## tetragonal Cu1 Zr1 in P4/nmm
r2SCAN results
ρ: 7.42 g/cm³
decomposition energy ΔE_d (compound minus competing phases): 40 meV/atom
cohesive energy (E_coh): 4.92 eV per atom
total density of states (TDOS) at E_F: 0.59 per eV per atom
experimental value: Cu1 Zr1 (amorphous, metallic glass): density 7.33 g/cm³

## LiAgSe in P63/mmc
r2SCAN+D4 results
V/N: 19.1 Å³/atom

## orthorhombic PdS₂
r2SCAN+rVV10 results
E_f: -0.34 eV per atom
experimental value: formation enthalpy -18.7 kcal/mol (298 K)

## V2AlC MAX phase in P63/mmc
r2SCAN results
ρ: 4.95 g/cm³
decomposition energy ΔE_d (compound minus competing phases): -42 meV/atom
cohesive energy (E_coh): 5.72 eV per atom
total density of states (TDOS) at E_F: 0.59 per eV per atom
experimental value: density 4.81 g/cm³ (polycrystal)

## orthorhombic Al6 As4 Ga3 Sb5 in Imm2
r2SCAN+rVV10 results
total magnetic moment per atom: 0.00 μB/atom

## Ti3O3F6·H2O in Cmm2
r2SCANh, of the electrons alone, at long wavelengths results
double refraction: 0.308
optical refractive index: 1.682

## rhombohedral Sb2 Te5 in R3̄m
vdW-DF-cx results
E_f: 0.00 eV per atom

## monoclinic Hg5 Mg1 S6 in C2
HSE06 results
total magnetic moment per atom: 0.00 μB/atom